Computed values

Nd5Th3P8 (R-3m, No. 166) by r2SCAN => r2SCAN plasma frequency 4.22 eV, 300 K resistivity of 8-nm-wide square nanowires calculated with the r²SCAN functional 45.8 micro-ohm cm, phonon-limited resistivity at 77 K from the Ziman formula (r2SCAN) 2.22 micro-ohm cm, electron transport lifetime τtr at room temperature (Drude model, r2SCAN) 16.4 fs, temperature coefficient of resistivity (TCR) due to electron-phonon scattering at room temperature, calculated with r2SCAN 0.378 % per K, ratio of the resistivity along the least conductive direction to that along the most conductive 1.03